Calculated properties

r²SCAN+rVV10 gives orthorhombic NaInTe in Cmcm, #63 a m_e*[001] of 0.052 m0, a m_e*[100] of 0.91 m0 and an electron m* (∥ b) of 1.1 m0.
r2SCAN meta-GGA predicts that monoclinic CuGaSeS in Cc, #9 has a band gap pressure coefficient of 63.3 meV/GPa, a calculated ∂E_g/∂(ln V) of -4.89 eV, a calculated hydrostatic deformation potential of the lowest direct gap (dE/d ln V) of -4.89 eV and a bulk modulus B of 77.2 GPa.
r2SCAN meta-GGA gives monoclinic K3Ca2TcO6 in C2/m, #12 an electron m* (∥ b) of 40 m0 and a conduction-band effective mass 10° off the bc-plane normal of 43 m0.
r²SCAN+U gives MgHgNiF6 in P-31c a maximum local spin magnetic moment μ_spin within a sphere of 1.75 μ_B.
r2SCAN meta-GGA predicts that cubic Nb6IrAl in Pm-3, #200 has a modulus of rigidity (G) of 94.8 GPa, an elastic modulus of 246 GPa, a Poisson's coefficient ν of 0.30, a volumetric mass density of 9.39 g/cm3, a bulk modulus B of 200 GPa and a universal elastic anisotropy (A_U) of 0.33.
r2SCAN meta-GGA gives BaAg2Au in R3m a V/N of 26.9 Å^3/atom.
r2SCAN meta-GGA gives Sr2PdSn8 in P4/mmm an average Bader charge of Sr of 1.30 e, an average Bader charge of Pd of -0.71 e and an average Bader charge of Sn of -0.24 e.
r²SCAN+U gives trigonal K3NpTi2O8 in P-3m1, #164 a Ti 3d orbital occupancy per atom of 2.1, a DOS-weighted average of E − E_VBM over occupied Ti 3d states of -3.07 eV, an O 2p orbital occupancy per atom of 4.8 and a DOS-weighted average of E − E_VBM over occupied O 2p states of -2.70 eV.
r2SCAN meta-GGA predicts that rhombohedral Zr6SbN in R-3, #148 has a plasma frequency of 2.01 eV, a square root of the mean-square Fermi velocity of 2.10 ×10⁵ m/s, a product of electrical resistivity ρ and carrier mean free path λ of 27.2 ×10⁻¹⁶ Ω m², a smallest intraband plasma frequency of 1.84 eV, a largest principal plasma frequency of 2.31 eV and a product of bulk resistivity and mean free path (ρ_0λ) along the optimal axis of 21.3 ×10⁻¹⁶ Ω m².
r2SCAN meta-GGA gives trigonal SrMg3Al8 in P3m1, #156 a principal EFG component V_zz at the Sr site of -0.50 ×10²¹ V/m², an electric field gradient asymmetry η at the strontium nucleus of 0.00, a magnitude of C_Q(Sr) of 3.68 MHz and a highest pure quadrupole resonance frequency of strontium of 0.614 MHz.
r2SCAN meta-GGA gives CoIr in P2/m a magnetic moment of 0.00 μB per atom.
GW (G0W0@r²SCAN) predicts that monoclinic Zn2Sn2SbP3 in C2, #5 has a calculated lowest direct bandgap of 1.07 eV, a renormalisation factor Z at the valence-band maximum of 0.76, a quasiparticle renormalization factor Z at the CBM of 0.77, a calculated band gap in the presence of spin-orbit coupling of 1.02 eV and a calculated spin-orbit-corrected direct band-gap energy of 1.02 eV.
r²SCAN+U shifted to the HSE06 gap predicts that cubic NaBaFeAmO6 in F-43m, #216 has a long-wavelength refractive index of 2.58, a high-frequency dielectric constant ε_∞ of 6.65, a refractive index at a wavelength of 589 nm of 2.57, a direct absorption onset at α = 1 μm⁻¹ of 1.79 eV, a calculated onset energy in excess of the band gap E_g of 0.18 eV and a direct absorption onset at α = 10 μm⁻¹ of 1.82 eV.
r2SCAN meta-GGA gives orthorhombic Y7Zn3 in Amm2, #38 a slope of ln(magnetic moment) vs. ln(volume) of 1.49 and a bulk modulus B of 47.4 GPa.
r2SCAN meta-GGA gives hexagonal Cu4(NH3)(CN2)2 in P63mc, #186 a second-order elastic constant C11 of 58.0 GPa, a second-order elastic constant C12 of 34.3 GPa, a second-order elastic constant C13 of 32.6 GPa, a second-order elastic constant C33 of 104 GPa and a second-order elastic constant C44 of 16.5 GPa.
r2SCAN meta-GGA gives tetragonal La5Ga3 in P4/ncc, #130 a nearest-neighbour Ga–Ga distance of 2.65 Å and a nearest-neighbour La–Ga distance of 3.11 Å.
r2SCAN meta-GGA predicts that tetragonal NbIr3Al2 in P4/mmm, #123 has a volume-specific absorption cross-section σ_abs/V of a small sphere in H₂O (400–700 nm) of 11 μm²/μm³ and a volume-specific absorption cross-section σ_abs/V of a small sphere in H₂O (700–1350 nm) of 8.4 μm²/μm³.
r2SCAN meta-GGA predicts that hexagonal Zr6FePd2 in P-62m, #189 has a ΔE_f of -0.26 eV/atom.
r2SCAN meta-GGA predicts that orthorhombic TaAlGe in Fdd2, #43 has a second-order elastic constant C11 of 318 GPa, a second-order elastic constant C12 of 105 GPa, a second-order elastic constant C13 of 46.7 GPa, a second-order elastic constant C22 of 418 GPa, a second-order elastic constant C23 of 39.7 GPa and a second-order elastic constant C33 of 329 GPa.
r2SCAN meta-GGA predicts that tetragonal Ni2AgGa in P4/mmm, #123 has an avg. Bader vol. (Ni) of 11.9 Å³, an avg. Bader vol. (Ag) of 15.1 Å³ and an avg. Bader vol. (Ga) of 12.3 Å³.
r2SCAN meta-GGA predicts that tetragonal Hf10RuSb5 in I422, #97 has a principal EFG component V_zz at the Ru site of 7.22 ×10²¹ V/m², an electric field gradient asymmetry η at the ruthenium nucleus of 0.00, a magnitude of C_Q(Ru) of 80.3 MHz and a highest pure quadrupole resonance frequency of ruthenium of 24.1 MHz.
HSE06 hybrid DFT predicts that orthorhombic Co3Al in Pmmn, #59 has a calculated E_g of 0.00 eV.
r²SCAN+rVV10 predicts that monoclinic Dy4BIBr4 in C2/m, #12 has an avg. Bader vol. (Dy) of 17.6 Å³, an avg. Bader vol. (B) of 23.1 Å³, an avg. Bader vol. (I) of 43.5 Å³ and an avg. Bader vol. (Br) of 35.0 Å³.
r²SCAN+rVV10 predicts that CuGaTe2 in R3m has a second-order elastic constant C11 of 86.7 GPa, a second-order elastic constant C12 of 47.9 GPa, a second-order elastic constant C13 of 31.0 GPa, a second-order elastic constant C33 of 105 GPa, a second-order elastic constant C44 of 22.0 GPa and a second-order elastic constant C14 of -6.6 GPa.
r2SCAN meta-GGA gives rhombohedral Gd3ScO6 in R-3, #148 an electron effective mass of 0.92 m0.
r²SCAN+rVV10 gives monoclinic RbTlSiS3 in C2/m, #12 a VB1–VB2 splitting of 0.19 eV.
r2SCAN meta-GGA predicts that tetragonal BaPd2SnS4 in I-42m, #121 has an ε″ (interband, 0.5 eV) of 30, an ε″ (interband, 0.75 eV) of 17, an ε″ (interband, 1 eV) of 7.4, an ε″ (interband, 1.25 eV) of 6.1, an ε″ (interband, 1.5 eV) of 10 and an ε″ (interband, 2 eV) of 6.5.
r²SCAN+U+rVV10 gives trigonal RbScVBr6 in P-31c, #163 an absolute difference between majority- and minority-spin VBM energies of 1.60 eV and an absolute difference between majority- and minority-spin CBM energies of 0.03 eV.
r2SCAN meta-GGA gives π-TmBO3 a ΔE_f of -3.43 eV/atom.
r2SCAN meta-GGA predicts that orthorhombic ScZrCo10 in Pmmm, #47 has a DOS at the Fermi level of 0.85 per eV per atom.
r2SCAN meta-GGA predicts that rhombohedral LaCoNi2 in R-3m, #166 has a magnetic moment of 0.00 μB per atom.
r2SCAN meta-GGA predicts that rhombohedral Ca2Al3Si in R-3m, #166 has a CIELAB lightness of 81, a color coordinate a* of 1, a CIELAB b* of 1 and a CIELAB chroma C* of 2.